DFT results

compound; symmetry; case; method; density of states within about 0.2 eV of the Fermi level [states/eV per atom]
hexagonal TiMoS4; P-6m2, no. 187; +2% (0001) biaxial strain; r2SCAN; 0.350